Computed values

1. orthorhombic Co2NiIrAl4 (space group Pmm2, No. 25): MACE-MPA-0 (machine-learned potential) K_0 199 GPa
2. monoclinic Ni2Ge3 (space group C2/c, No. 15): PET-OMat-S (machine-learned potential) K_0 103 GPa
3. orthorhombic Rh5Ni (space group Cmmm, No. 65), in the Rh5Pt lattice: PBEsol K_0 212 GPa
4. trigonal Nb3CrAl2B2 (space group P3m1, No. 156): PBEsol K_0 166 GPa
5. ScInSe3 (space group R3m): rev-vdW-DF2 K_0 35 GPa
6. tetragonal GdGa2Sb (space group P4/mmm, No. 123): SevenNet-l3i5 (machine-learned potential) K_0 58 GPa
7. orthorhombic Nb3Co4Ge2Si2 (space group Immm, No. 71): r2SCAN K_0 218 GPa
8. monoclinic Ag3Cd2PO6 (space group C2/m, No. 12): PBEsol K_0 128 GPa